1. SiO2 on 4H-SiC(11-20), Si atom (bonded to 2 O at 1.62 Å and 2 C at 1.78 to 1.91 Å; 2.6 Å from the defect's centre; 0.2 Å into the amorphous SiO2 from the interface) at Si on C's site (charge 0; 2.0 Å into the 4H-SiC from the interface) in a stack: HSE06 ΔSCF (remark: atoms' shifts narrowly missed their lab check; one small model of the interface; the frozen core made Si's shifts 12% too large in test molecules) core-level Si 2p binding-energy shift (relative to the same atom without the defect) 0.16 eV
2. Si4O5N2 on Si(001), Si atom (bonded to 1 O at 1.62 Å, 2 N at 1.70 to 1.77 Å and 1 S at 2.12 Å; bonded to the added S; 3.6 Å into the amorphous Si4O5N2 from the interface) at an N dangling bond (backed by two Si) with S in place of the N (charge 0; 4.0 Å into the amorphous Si4O5N2 from the interface) in a stack: HSE06 ΔSCF (remark: atoms' shifts narrowly missed their lab check; one small model of the interface; the frozen core made Si's shifts 12% too large in test molecules) core-level Si 2p binding-energy shift (relative to the same atom without the defect) 0.05 eV
3. nitrided Si(001)/SiO2 stack, Si atom (bonded to 1 O at 1.64 Å, 1 N at 1.74 Å and 2 Si at 2.34 to 2.36 Å; bonded to the added O; 1.2 Å into the Si from the interface) at a regular Si-Si bond with added O (charge 0; 1.1 Å into the Si from the interface) in a stack: r²SCAN ΔSCF on HSE06 geometries (remark: atoms' shifts narrowly missed their lab check; one small model of the interface; the frozen core made Si's shifts 12% too large in test molecules) core-level Si 2p binding-energy shift (relative to the mean line inside the Si without the defect) 1.47 eV
4. pseudomorphic Si0.5Ge0.5 on Si(001), Si atom (bonded to 2 Si at 2.37 to 2.49 Å and 1 Ge at 2.44 Å; 1.9 Å from the defect's centre; 3.6 Å into the Si0.5Ge0.5 from the interface) at a Si vacancy (charge -2; 4.9 Å into the Si0.5Ge0.5 from the interface) in a stack: r²SCAN ΔSCF on HSE06 geometries (remark: atoms' shifts narrowly missed their lab check; one small model of the interface; the frozen core made Si's shifts 12% too large in test molecules) core-level Si 2p binding-energy shift (relative to the same atom without the defect) -0.36 eV